{"formula": "4H-SiC", "case": "complex of Si-site Mg and C-site B (MgSi–BC), 4H polytype, charge 0, spin 1/2, on the hexagonal site of Si and the quasi-cubic site of C, about C1 symmetry, nucleus: C with 3 Si at 1.83 to 1.85 Å and 1 Mg at 2.07 Å, 3.43 Å from the atom with the most spin", "xc": "HSE06", "remark": "this charge is never the stable one", "A_iso(¹³C) [MHz]": 12.6, "dipolar ¹³C hyperfine coupling constant T (A∥ = a_iso + 2T) [MHz]": 10.9, "Voronoi atomic spin population ρ [electrons]": 0.107, "PAW-sphere s spin population of the atom [electrons]": 0.004, "N_p↑ − N_p↓ in the atom's PAW sphere [electrons]": 0.061}
{"formula": "C", "sg": "Fd-3m", "case": "Zr on C's site, charge -1, spin 1/2, about D2d symmetry, nucleus: C with 4 C at 1.51 to 1.54 Å, 5.07 Å from the atom with the most spin, mean of 8 alike", "xc": "r²SCAN on HSE06 geometries", "remark": "in a test radical the isotropic part was over 25% off the all-electron value", "A_iso(¹³C) [MHz]": 5.62, "dipolar ¹³C hyperfine coupling constant T (A∥ = a_iso + 2T) [MHz]": -0.01}
{"formula": "m-ZrO2", "case": "complex of Zr-site Sc and O-site C (ScZr–CO), charge +1, spin 1, on the O site with 3 Zr at a mean 2.09 Å, about C1 symmetry, nucleus: C with 1 O at 1.31 Å, 1 Sc at 2.37 Å and 3 Zr at 2.37 to 2.83 Å, part of the defect and with the most spin", "xc": "r²SCAN on HSE06 geometries", "remark": "in a test radical the isotropic part was over 25% off the all-electron value", "A_iso(¹³C) [MHz]": 105, "dipolar ¹³C hyperfine coupling constant T (A∥ = a_iso + 2T) [MHz]": -31.7}
{"formula": "AlN", "case": "complex of N-site S and N-site C (SN–CN), charge +1, spin 1/2, about Cs symmetry, nucleus: C with 4 Al at 1.94 to 2.03 Å, part of the defect and with the most spin", "xc": "HSE06", "A_iso(¹³C) [MHz]": 29.8, "dipolar ¹³C hyperfine coupling constant T (A∥ = a_iso + 2T) [MHz]": 57.2, "Voronoi atomic spin population ρ [electrons]": 0.639, "PAW-sphere s spin population of the atom [electrons]": 0.015, "N_p↑ − N_p↓ in the atom's PAW sphere [electrons]": 0.324}